Calculations on Y-site Er (Er(Y)) in trigonal yttrium oxyfluoride with DFT-HSE06 (remark: the carriers may be the host's own; a further charge may be stable) yield a highest stable charge of 0.00 e.

Calculations on Hf migration by the vacancy mechanism in TaN in P-62m (on Ta's site, paired with a vacancy of Ta) with PBEsol on r2SCAN geometries (remark: the same calculation in r2SCAN missed its lab check; may not be converged with the cell's size) yield an activation energy of diffusion at a fixed vacancy concentration of 3.87 eV.

With HSE06 (partly with r2SCAN force constants) + T-matrix and Boltzmann transport, we obtain for Si-site Au (Au(Si)) in zinc-blende GeSi in F-43m (ordered model, charge +1, no free-carrier scattering, 1e20 defects/cm³) (remark: the same calculation in r2SCAN missed its lab check on dopants that give free carriers; rough, as its electronic state depends on the k-points; the real, disordered material conducts heat much less well; rough, as an atom is too loosely held to be harmonic; the force constants are rough) a lattice thermal conductivity at 300 K (free paths limited by boundaries to 20 nm) of 6.64 W/(m K), a lattice thermal conductivity at 300 K (free paths limited by boundaries to 100 nm) of 11.2 W/(m K) and a lattice thermal conductivity at 300 K (free paths limited by boundaries to 1000 nm) of 14.1 W/(m K).

Calculations on the band of the O-H stretch of OH bonded to Si (one mode per cell) at the reacting site before the step O-SiMe3* + ZnEt2 → O-ZnEt* + SiMe3Et (earlier: SiMe3(NMe2) binds at O-H and loses NMe2 as HNMe2) on α-cristobalite SiO2(101) slab bearing 4.9 single silanols (≡Si-OH) per square nanometer of surface (1.6 nm² cell) with rev-vdW-DF2 yield a mean length of the stretching bonds of 0.974 Å.

With r2SCAN+rVV10, we obtain for zinc blende AlN with Sr on 25% of the cation sites and Sn on 25% of the cation sites (stress-free, one quasi-random Al24Sr12Sn12N48 cell) (remark: not checked against measurements) an energy relative to the wurtzite phase of 95.5 meV per formula unit.

Calculations on Zr-site Ag (Ag(Zr)) in HZO in Cmmm with r2SCAN with HSE06 band edges (remark: such peaks were too low in GaN) yield an emission peak if radiative (hole capture at charge -3) of 1.90 eV.

Calculations on Ge-site Mg (Mg(Ge)) in quartz-type germania (net spin 4 μB at charge +2 and 3 μB at charge +1, in a metastable form at charge +2 and +1) with HISS (remark: the same atoms are lower as another defect) yield a mass-weighted displacement ΔQ between the charge states (+2/+1) of 3.23 amu^½ Å and a largest displacement of an atom between the charge states (+2/+1) of 0.26 Å.

Calculations on one impact of a neutral 50 eV Ar atom on bare m-HfO2(-111) surface (incident at 30° from the normal, on a line that passes 1.97 Å from O 1.0 Å below the top and 0.48 Å from Hf 1.5 Å below the top, slab at 0 K) with r2SCAN molecular dynamics (remark: one trajectory, not a mean) yield a kinetic energy of the atoms that stay (at the run's end, after 390 fs) of 6.57 eV, a gain in potential energy (at the run's end, after 390 fs) of 9.16 eV and an energy carried off by the damping that stands for the surrounding solid (at the run's end, after 390 fs) of 7.68 eV.

With DFT-PBEsol, we obtain for C diffusion along the Mo(110)/Ta-terminated WC-type TaN(0001) coincidence interface (matched at 15:14 surface cells, rotated by 0.4°, TaN strained by 1.4% and -0.7%) (remark: the same calculation in r2SCAN missed its lab check; an idealized interface) a migration barrier of the interstitial C (along [-111]) of 2.93 eV and a migration barrier of the interstitial C (along [1-12]) of 2.93 eV.

Calculations on O-site C (C(O)) in beta-gallium(III) oxide in C2/m (charge -1, spin 1/2, on the O site with 3 Ga at a mean 1.87 Å, about Cs symmetry, nucleus: O with 3 Ga at 1.87 to 1.94 Å, 3.06 Å from the atom with the most spin, mean of 2 alike) with r2SCAN on HSE06 geometries yield a quadrupole coupling eQVzz/h of ¹⁷O of 4.81 MHz and a net spin on the atom (in its Voronoi cell) of 0.013 electrons.

Calculations on Al on Si's site next to interstitial F in 4H-SiC in P63mc (on the hexagonal site of Si, net spin 0 μB at charge 0 and 1 μB at charge -1, in a metastable form at charge 0) with HISS (remark: one charge is never the lowest (negative U); such values missed their lab check) yield a vertical photoionization energy (electron release from charge -1) of 3.65 eV.

With r2SCAN+rVV10, we obtain for a surface O atom (bonded to H, and to C of the adsorbate; donating an H bond to F; 2.4 Å above the adsorbate-free surface's top heavy atom) beside reacted CF2 (split into CHFO (with OH from the slab, with no bond to the surface) and F (on Mg)) on hydroxylated MgO(111) substrate with 13.1 × 10¹⁴ bridging OH groups/cm² (coverage 1.09 per nm²) (remark: other products may be lower) a bond length O-H of 1.03 Å, a bond length O-C (to the adsorbate) of 1.27 Å and a hydrogen-bond length from H to its acceptor (donated to F) of 1.42 Å.

With DFT-r2SCAN, we obtain for P_Ru in a-Ru50Zr50 (mean over sites) (remark: a learned potential made the glass) a Bader charge of P of -1.35 e, a Bader volume of P of 20.0 Å³, a magnetic moment of P of 0 μB and a distance from P to its nearest atom of 2.51 Å.

With DD-PBE0 on HSE06 geometries, we obtain for the In-N pair (In(Sn)–N(O)) in cassiterite (stannic oxide) (charge +3, spin 1/2, about C1 symmetry, nucleus: N with 2 O at 1.34 to 1.36 Å and 1 In at 2.29 Å, part of the defect and with the most spin) an isotropic ¹⁴N hyperfine coupling a of 40.1 MHz, an axial ¹⁴N hyperfine coupling b (A∥ = a + 2b) of 37.3 MHz, a quadrupole coupling eQVzz/h of ¹⁴N of 4.91 MHz and a net spin on the atom (in its Voronoi cell) of 0.601 electrons.

Calculations on F on O's site next to Y on Zr's site in monoclinic ZrO2 in P21/c (charge +1, spin 1/2, on the O site with 3 Zr at a mean 2.09 Å, about C1 symmetry, nucleus: Zr with 7 O at 2.05 to 2.28 Å, 2.18 Å from the atom with the most spin) with r2SCAN on HSE06 geometries (remark: the isotropic part is numerically unsure by about 3 MHz; the isotropic part lacks core polarization; in a test radical the isotropic part was over 25% off the all-electron value) yield an isotropic ⁹¹Zr hyperfine coupling a of 8.86 MHz.

With DFT-PBEsol, we obtain for the band of the wag of SH2 bonded to Zn (the 3rd highest in wavenumber of 3 such; one mode per cell) at the reacting site after the step S-H* + MoO2Cl2 → S-MoO2Cl* + HCl on zinc-blende ZnS(110) with 1 ML of H2S (one per surface Zn), one-third dissociated into SH and H (1.2 nm² cell) (remark: not checked against measurements; the product may have lower forms) an infrared intensity (per cell, field normal to the surface) of 0.9 km/mol.

With rev-vdW-DF2, we obtain for the band of the O-H stretch of OH bonded to Ga and In (one mode per cell) at the reacting site after the step O-H* + O-SiH2(NEt2)* → (O)2SiH2* + HNEt2 (earlier: SiH2(NEt2)2 binds at O-H and loses NEt2 as HNEt2) on amorphous InGaZnO4 slab bearing 6.9 OH per square nanometer of surface (1.2 nm² cell) (remark: one small patch, and a learned potential made the glass; the product may have lower forms) a mean length of the stretching bonds of 0.976 Å.

Calculations on Be-site B (B(Be)) in bromellite (beryllia) (net spin 0 μB at charge -1 and 1 μB at charge -2) with DFT-HSE06 (remark: it has rearranged away from the named sites; one charge is never the lowest (negative U)) yield a transition level above valence band (-1/-2) of 8.80 eV and a transition level below conduction band (-1/-2) of 0.76 eV.

Calculations on an adlayer of acac on Al/Cu-terminated θ-CuAl2(101) (1.88 nm² cell, acac: acetylacetonate) with rev-vdW-DF2 (remark: not checked against measurements; the surface itself rearranges) yield a mean formation energy per adsorbate (4.3 per nm², against CH4(g), H2O(g) and H2(g)) of 4.17 eV.

With DFT-HSE06, we obtain for Sb on Cd's site in Mg3CdTe4 in P-43m (an ordered alloy) a distance from the Sb atom to its nearest neighbour, Te (charge +2) of 2.88 Å, a displacement of the Sb atom from the lattice site (charge +2) of 0.01 Å, a distance from the Sb atom to its nearest neighbour, Te (charge +1) of 2.96 Å, a displacement of the Sb atom from the lattice site (charge +1) of 0.00 Å, a distance from the Sb atom to its nearest neighbour, Te (charge 0) of 2.93 Å and a displacement of the Sb atom from the lattice site (charge 0) of 0.83 Å.

Calculations on an O atom (bonded to 2 Ga and 2 Zn; 3.96 Å from the defect) at interstitial H (charge -1; as a hydroxyl; nearest metals Ga at 2.4 Å, Ga at 2.4 Å, Ga at 2.6 Å, Ga at 2.9 Å and Ga at 3.0 Å) in gallium zinc oxide (amorphous, 2 Ga per 1 Zn) with DFT-r2SCAN (remark: not checked against measurements; a learned potential made the glass; metals trap two of the electrons; includes a lasting rearrangement of the glass; without the cell's charged background, about 0.2 eV higher per unit of positive charge; with the core hole its sign may differ) yield an initial-state O 1s binding-energy shift (relative to its element's mean in the defect-free film) of 0.73 eV and an initial-state O 1s binding-energy shift (relative to the same atom without the defect) of -0.23 eV.

Calculations on Mg-site As (As(Mg)) in MgZn3Se4 in P-43m (an ordered alloy) with r2SCAN with HSE06 band edges (remark: the host's gap may be too narrow) yield a transition level above valence band (+2/+1) of 0.33 eV, a transition level below conduction band (+2/+1) of 2.31 eV, a transition level above valence band (+1/0) of 1.90 eV, a transition level below conduction band (+1/0) of 0.74 eV, a transition level above valence band (0/-1) of 2.26 eV and a transition level below conduction band (0/-1) of 0.38 eV.

Calculations on a free-standing (001) slab of monoclinic (P21/c) ZrO2 with 6 cation layers (2×1 cell, bare, doped with 1 Ge for Zr per 54 Å² cell, dopants in the outermost cation layer) with LDA on r2SCAN+rVV10 geometries (remark: the same calculation in r2SCAN+rVV10 missed its lab check; the doped film is only metastable with the dopants in the middle) yield a segregation energy from the film's middle (negative if favorable) of -1.194 eV per Ge.

With G0W0@ωB97X-D3(BJ)//ωB97X-D3(BJ), we obtain for gaseous TeI3 (name: tellurium triiodide) (remark: not checked against measurements) a binding energy of occupied level 7 (counted from the highest, with levels of like energy grouped) of 10.3 eV, a binding energy of occupied level 8 (counted from the highest, with levels of like energy grouped) of 10.7 eV, a binding energy of occupied level 9 (counted from the highest, with levels of like energy grouped) of 11.4 eV, a binding energy of occupied level 10 (counted from the highest, with levels of like energy grouped) of 12.0 eV, a binding energy of occupied level 11 (counted from the highest, with levels of like energy grouped) of 12.7 eV and a binding energy of occupied level 12 (counted from the highest, with levels of like energy grouped) of 12.9 eV.